With r2SCAN+rVV10, we obtain for Cs3SrCd2Cl9 (space group P-3m1) an electrons per atom (filled shells, Cs 5p) of 6.0, a band centre from the valence band top (filled shells, Cs 5p) of -5.91 eV, an electrons per atom (filled shells, Cd 4d) of 10, a band centre from the valence band top (filled shells, Cd 4d) of -6.37 eV, an electrons per atom (filled shells, Cl 3p) of 5.8 and a band centre from the valence band top (filled shells, Cl 3p) of -0.99 eV.
Calculations on Pd2MnSi (space group Cmcm) with DFT-r2SCAN yield an electrons per atom (filled shells, Pd 4d) of 9.3, a band centre from the Fermi level (filled shells, Pd 4d) of -3.94 eV, an electrons per atom (filled shells, Mn 3d) of 5.5, a band centre from the Fermi level (filled shells, Mn 3d) of -3.33 eV, an electrons per atom (filled shells, Si 3p) of 2.9 and a band centre from the Fermi level (filled shells, Si 3p) of -4.54 eV.